{"compound": "Au2MoTi2", "space_group": "Cmmm", "method": "r2SCAN", "⟨ε_2^inter⟩ (800–2500 nm)": 36}
{"compound": "Pd5Sc4Ca", "space_group": "P4/mmm", "method": "r2SCAN", "G [GPa]": 38.1, "tensile modulus [GPa]": 102, "Poisson ratio (ν)": 0.33, "crystal density [g/cm^3]": 6.70, "incompressibility K [GPa]": 100, "elastic anisotropy index Aᵁ": 0.10}
{"compound": "BiAgPd2", "space_group": "P4/mmm", "method": "r2SCAN", "interband imaginary permittivity ε″ at 3 eV": 11, "interband imaginary permittivity ε″ at 5 eV": 6.5}
{"compound": "Bi2CeRb3S6", "space_group": "C2/m", "method": "r2SCAN+rVV10", "4p orbital population per Rb atom (occupied states)": 6.0, "mean energy of the filled rubidium 4p states measured from the valence band edge [eV]": -11.95, "5d orbital population per Ce atom (occupied states)": 1.7, "4f orbital population per Ce atom (occupied states)": 1.2, "mean energy of the filled cerium 4f states measured from the valence band edge [eV]": -0.27, "6s orbital population per Bi atom (occupied states)": 2.0}
{"compound": "RuMoMg2", "space_group": "P4mm", "method": "r2SCAN", "average Bader charge of Mg [e]": 1.41, "average Bader charge of Mo [e]": -0.98, "average Bader charge of Ru [e]": -1.85}
{"compound": "LaTa2Fe9", "space_group": "R-3m", "method": "r2SCAN", "remark": "metallic, and in good metals electrons carry most of the heat", "B/G ratio": 1.82, "longitudinal wave speed c_L [km s⁻¹]": 5.14, "transverse sound velocity [km s⁻¹]": 2.90, "average acoustic velocity [km s⁻¹]": 3.22, "Debye temperature (Θ_D) [K]": 395, "minimum lattice thermal conductivity [W/m·K]": 1.0}
{"compound": "TiCoNaSe3", "space_group": "P21/m", "method": "r2SCAN", "electron effective mass along [010] [mₑ]": 0.50, "m_e* at 2° from the (100) plane normal [mₑ]": 1.2, "electron m* at 2° relative to the c axis [mₑ]": 4.3}
{"compound": "ZnPtAsO6", "space_group": "P-31c", "method": "r2SCAN", "first-neighbor distance r(As–O) [angstrom]": 1.84, "first-neighbor distance r(Pt–O) [angstrom]": 1.97, "first-neighbor distance r(Zn–O) [angstrom]": 2.12}
{"compound": "LiNbI6", "space_group": "C2/m", "method": "r2SCAN+rVV10", "formation energy from the elements [eV/atom]": -0.69}
{"compound": "Ti2PuNa3S6", "space_group": "C2/m", "method": "r2SCAN", "saturation magnetisation μ_0M_s [T]": 0.34, "spin polarization at the Fermi level [%]": 100}
{"compound": "GaMgCa", "space_group": "Pnma", "method": "r2SCAN", "average Bader charge of Ca [e]": 1.33, "average Bader charge of Mg [e]": 1.28, "average Bader charge of Ga [e]": -2.61}
{"compound": "AlCo2NaF8", "space_group": "P2/m", "method": "r2SCAN+U", "mean Bader basin volume V_Bader of Na [Å³]": 7.5, "mean Bader basin volume V_Bader of Co [Å³]": 9.5, "mean Bader basin volume V_Bader of Al [Å³]": 3.1, "mean Bader basin volume V_Bader of F [Å³]": 13.5}